Crystal, Space group, System, measured, Method, Result
ditantalum carbide (Ta₂C), P6₃/mmc, (101̄4) surface plane, -, r2SCAN, work function 3.8 eV
NiTi₇V₇O₂₄(PO₄), P1, -, -, r2SCAN+U, largest atomic magnetic moment 1.68 μB; Js 0.00 T; energy of the lowest non-ferromagnetic order relative to the ferromagnetic state -2 meV per magnetic atom
4H-gallium monoarsenide, -, -, "GaAs (F-43m): cohesive energy = 3.18 eV per atom; GaAs (cubic, F-43m): density = 5.3 g/cm³ (single crystal)", r2SCAN, theoretical density 5.28 g/cc; energy above the convex hull of competing phases 5 meV atom⁻¹; cohesive energy (E_coh) 3.30 eV atom⁻¹
Y₄C₇, P2₁/c, -, -, r2SCAN+rVV10, theoretical density 4.62 g/cc; energy above the convex hull of competing phases -31 meV atom⁻¹; cohesive energy (E_coh) 6.95 eV atom⁻¹
A15 Mo₃Pt (100) surface, Pm3̄n, -, -, r2SCAN, surface energy γ 2.9 J/m²
ZrSnN₂, R3m, -, -, HSE06, calculated bandgap energy 1.7 eV
Be₂Ge₂AsP₃, Pc, -, -, r2SCAN, calculated minimum direct energy gap 1.27 eV
ordered In₀.₅Al₀.₅Sb, I4̄2d, -, -, DD-r2SCANH with spin-orbit coupling, DD-r2SCANH minimum direct gap minus fundamental gap 0.00 eV